Simulation summary

germanium carbide (space group P6₃/mmc, No. 194) by HSE06@PBE => calculated band gap 0.66 eV
KBiHf₂O₆ (space group Pmm2, No. 25) by r2SCAN+rVV10 => calculated smallest direct gap 3.651 eV
Hf₃SnO₈ (space group P4̄3m, No. 215) by CHGNet 0.3.0 (machine-learned potential) => volume 11.3 Å³/atom
strontium aluminum niobate (space group P4/mmm, No. 123), +1.5% axial strain along [100] at fixed cross-section by r²SCAN (remark: doubtful) => mean electron mass 0.44 m_e